Simulation summary

HfO2(-111) (monoclinic, clean surface), Cl atom (bonded to 2 Hf of the surface) of reacted PCl3 (split into Cl2P (on Hf and O) and Cl (on Hf)), coverage 0.76 per nm² by r2SCAN ΔSCF on r2SCAN+rVV10 geometries (remark: not checked against measurements; other products may be lower) => Cl 2p3/2 XPS chemical shift referenced to the Cl atom bonded to P in the free PCl3 molecule -2.89 eV, ΔBE_initial(Cl 2p3/2) vs. Cl bonded to P in PCl3(g) -1.46 eV, core-hole screening part of the Cl 2p3/2 CLS relative to Cl bonded to P in an isolated PCl3 molecule -1.43 eV
(2×2) adatom and rest-atom reconstruction of bare Si(111), Cl atom (in BCl2; bonded to B; one of 2 alike) of reacted BCl3 (split into BCl2 (on Si) and Cl (on Si)), coverage 0.65 per nm² by r2SCAN ΔSCF on r2SCAN+rVV10 geometries (remark: not checked against measurements; the real surface's full reconstruction is left out; other products may be lower; less sure, as electrons probably drifted into a level that the hole pulls down) => Cl 2p3/2 XPS chemical shift referenced to the Cl atom bonded to B in the free BCl3 molecule -2.24 eV, core-hole screening part of the Cl 2p3/2 CLS relative to Cl bonded to B in an isolated BCl3 molecule -2.09 eV
Ru(0001), with a quarter layer of O in hcp hollows (2×2), Cl atom (bonded to W; one of 2 alike) of intact adsorbed WCl5, coverage 0.99 per nm² by r2SCAN ΔSCF on r2SCAN+rVV10 geometries (remark: not checked against measurements) => BE(Cl 2p3/2) + Φ(adsorbate-free surface) − BE(Cl 2p3/2, Cl bonded to H in HCl gas) -4.83 eV, Cl 2p3/2 BE shift, initial-state part (adsorbate-free surface WF added, reference: Cl bonded to H in gas-phase HCl) -0.79 eV, Cl 2p3/2 BE shift due to final-state effects, referenced to Cl bound to H in HCl vapor (WF of the adsorbate-free surface added to the BE) -4.04 eV
clean CoSi2(111) surface with Si–Co–Si trilayer termination, Cl atom (bonded to Mo) of intact adsorbed MoCl5, coverage 0.91 per nm² by r2SCAN ΔSCF on r2SCAN+rVV10 geometries (remark: not checked against measurements; at best metastable, as a reacted form is lower; a charge-transfer final state, so the main line may lie higher) => BE(Cl 2p3/2) + Φ(adsorbate-free surface) − BE(Cl 2p3/2, Cl bonded to H in HCl gas) -4.86 eV, Cl 2p3/2 BE shift due to final-state effects, referenced to Cl bound to H in HCl vapor (WF of the adsorbate-free surface added to the BE) -3.90 eV
hydroxylated α-Al2O3(0001) surface with 15.3 bridging OH groups per nm², Cl atom (bonded to Sn; accepting 2 H bonds from O; one of 2 alike) of intact adsorbed SnCl2, coverage 0.73 per nm² by PBEsol ΔSCF on r2SCAN+rVV10 geometries (remark: not checked against measurements) => Cl 2p3/2 XPS chemical shift referenced to the Cl atom bonded to Sn in the free SnCl2 molecule -2.95 eV
bare Co(0001) slab, Cl atom (in Cl4W; bonded to W, and to Co of the surface; one of 3 alike) of the adsorbed product of the step WCl5 → WCl4* + Cl*, coverage 1.19 per nm² by r2SCAN ΔSCF on r2SCAN+rVV10 geometries (remark: not checked against measurements; the program warned about the relaxation's electronic state; the product may have lower forms) => BE(Cl 2p3/2) + Φ(adsorbate-free surface) − BE(Cl 2p3/2, Cl bonded to H in HCl gas) -3.78 eV, Cl 2p3/2 BE shift, initial-state part (adsorbate-free surface WF added, reference: Cl bonded to H in gas-phase HCl) 0.47 eV, Cl 2p3/2 BE shift due to final-state effects, referenced to Cl bound to H in HCl vapor (WF of the adsorbate-free surface added to the BE) -4.25 eV
amorphous InGaZnO4 bearing 6.9 OH groups per square nanometer, Cl atom (in Cl2HHfO; bonded to Hf; accepting an H bond from O; one of 2 alike) of the adsorbed product of the step O-HfCl3* + H2O → O-HfCl2(OH)* + HCl (earlier: HfCl4 binds at O-H and loses Cl as HCl), coverage 0.86 per nm² by PBEsol ΔSCF on r2SCAN+rVV10 geometries (remark: not checked against measurements; one small patch, and a learned potential made the glass; the surface is metastable, as it has a lower form; the product may have lower forms) => Cl 2p3/2 XPS chemical shift referenced to the Cl atom bonded to Hf in the free HfCl4 molecule -3.56 eV
hydroxylated β-Ga2O3(010) surface with 5.8 terminal and 5.8 bridging OH groups per nm², Cl atom (in Cl3Ti; bonded to Ti; accepting an H bond from O) of the adsorbed product of the step O-H* + TiCl4 → O-TiCl3* + HCl, coverage 0.73 per nm² by HSE06 ΔSCF on r2SCAN+rVV10 geometries (remark: not checked against measurements; the product may have lower forms) => Cl 2p3/2 XPS chemical shift referenced to the Cl atom bonded to Ti in the free TiCl4 molecule -1.99 eV
AlN(10-10) surface with every topmost Al capped by one NH2 and every topmost N by one H, Cl atom (bonded to Si; accepting 2 H bonds from N; one of 2 alike) of intact adsorbed SiCl4, coverage 1.08 per nm² by r2SCAN ΔSCF on r2SCAN+rVV10 geometries (remark: not checked against measurements) => Cl 2p3/2 XPS chemical shift referenced to the Cl atom bonded to Si in the free SiCl4 molecule -4.27 eV, ΔBE_initial(Cl 2p3/2) vs. Cl bonded to Si in SiCl4(g) -2.84 eV, core-hole screening part of the Cl 2p3/2 CLS relative to Cl bonded to Si in an isolated SiCl4 molecule -1.43 eV
bare (10-10) β-Si3N4, Cl atom (in ClH2Si; bonded to Si) of reacted SiH2Cl2 (split into ClH2Si (on N) and Cl (on Si)), coverage 0.76 per nm² by PBEsol ΔSCF on r2SCAN+rVV10 geometries (remark: not checked against measurements; other products may be lower) => Cl 2p3/2 XPS chemical shift referenced to the Cl atom bonded to Si in the free SiH2Cl2 molecule -1.05 eV
surface-hydroxylated m-ZrO2(-111) (4.5 OH_br/nm²), Cl atom (in CH3AlCl; bonded to Al, and to Zr of the surface) of the adsorbed product of the step O-H* + AlMe2Cl → O-AlMeCl* + CH4, coverage 0.75 per nm² by PBEsol ΔSCF on r2SCAN+rVV10 geometries (remark: not checked against measurements; the product may have lower forms) => ΔE_B(Cl 2p3/2) relative to gaseous Me2AlCl, Cl bonded to Al -1.36 eV
bare Al(111), Cl atom (in Cl3Si; bonded to Si; one of 3 alike) of the adsorbed product of the step SiCl4 → SiCl3* + Cl*, coverage 0.91 per nm² by RPBE ΔSCF on r2SCAN+rVV10 geometries (remark: not checked against measurements; the product may have lower forms) => BE(Cl 2p3/2) + Φ(adsorbate-free surface) − BE(Cl 2p3/2, Cl bonded to Si in SiCl4 gas) -3.40 eV